DD-PBE0 on HSE06 geometries run on α-quartz silicon dioxide [P3221], Al on the Si site next to a F interstitial, charge +1, spin 1/2, about C1 symmetry, nucleus: F with 1 O at 1.41 Å, part of the defect, 2.98 Å from the atom with the most spin (remark: a lower, rearranged state exists; HSE06, which gave the structure, may spread the hole too far) finished: isotropic ¹⁹F hyperfine coupling a = -4.11 MHz, axial ¹⁹F hyperfine coupling b (A∥ = a + 2b) = 1.50 MHz, net spin on the atom (in its Voronoi cell) = -0.002 electrons